| compound | space group | system | method | surface energy [J/m2] |
|---|---|---|---|---|
| Ba2CuSi (barium copper silicide) | Pmmn | (103) slab | r2SCAN | 0.60 |
| SrPd2Ge2 (strontium palladium germanide) | I4/mmm | (101) slab | r2SCAN+rVV10 | 1.25 |
| intermetallic CsRhPb4(001) surface | P4/nbm | - | PBE | 0.18 |
| Lu2Hf | C2/m | (20-1) surface | r2SCAN | 1.36 |